Computed values

r2SCAN meta-GGA predicts that Y3Co2Ga4 (C2/m, No. 12) has a free-carrier plasma frequency of 1.87 eV, a √⟨v_F²⟩ of 2.21 ×10⁵ m/s, a ρ0λ product of 34.0 ×10⁻¹⁶ Ω m², a minimum plasma frequency of 1.50 eV, a largest intraband plasma frequency of 2.07 eV and a figure of merit ρλ along the optimal transport axis of 29.1 ×10⁻¹⁶ Ω m².
r2SCAN meta-GGA predicts that MoCr5Ge2 (P-4m2) has a nearest-neighbour Cr–Cr distance of 2.28 Å, a minimum molybdenum–chromium bond distance d_min of 2.34 Å and a minimum chromium–germanium bond distance d_min of 2.56 Å.
r2SCAN meta-GGA predicts that CaZrCu2 (P4/mmm) has an average Bader volume of Ca of 14.9 Å3, an average Bader volume of Zr of 15.8 Å3 and an average Bader volume of Cu of 23.8 Å3.
r2SCAN meta-GGA gives BaTaS3 (Pnma, No. 62) a mean Bader charge on barium atoms of 1.54 e, a mean Bader charge on tantalum atoms of 2.04 e and a mean Bader charge on sulfur atoms of -1.19 e.
r2SCAN meta-GGA predicts that Pt2Si (I4/mmm) has an unscreened Drude ħω_p of 7.42 eV, a lowest principal unscreened plasma frequency of 6.19 eV, an energy of the lowest plasmon mode of 22.34 eV, a localized surface plasmon resonance quality factor −ε1/ε2 at 633 nm of 0.36, a solar absorptance of an opaque sample of 33 % and a visible light transmittance of a 10 nm film of 27 %.
r2SCAN meta-GGA gives Zr4MoIr3 (I4/mmm, No. 139) an enthalpy of formation of -0.77 eV atom⁻¹.
r2SCAN meta-GGA predicts that BaSrPdAu (F-43m) has a DOS at the Fermi level (SOC included) of 0.55 per eV per atom.
r2SCAN+rVV10 predicts that Y4CBi2 (I4/mmm, No. 139) has a net magnetic moment μ of 0.12 Bohr magnetons per atom.
r2SCAN+rVV10 predicts that Ba3ScUS6 (R-3c, No. 167) has a main component Vzz of the EFG tensor at Ba of 5.26 ×10²¹ V/m², a Ba-site field-gradient asymmetry parameter of 0.09, a Ba NQCC (absolute value) of 30.0 MHz, a highest Ba NQR frequency of 15.0 MHz, a main component Vzz of the EFG tensor at Sc of -1.72 ×10²¹ V/m² and a Sc-site field-gradient asymmetry parameter of 0.11.
r2SCAN+rVV10 gives Co2PdTa4S12 (C2/m) a bulk modulus B of 45 GPa.
r2SCAN meta-GGA predicts that V3Mo2Cr2 (C2/m, No. 12) has a slope of ln(magnetic moment) vs. ln(volume) of 6.04 and a bulk modulus −V(∂P/∂V) of 172 GPa.
r2SCAN+rVV10 shifted to the HSE06 gap predicts that Cs2Tl2IrO4 (C2/m, No. 12) has a calculated absorption onset energy minus bandgap of 0.04 eV, a direct absorption onset at α = 10 μm⁻¹ of 2.07 eV, a direct absorption coefficient at 589 nm of 12 per μm and an ideal solar cell efficiency for a 0.5 μm thick absorber with direct absorption only of 23.6 %.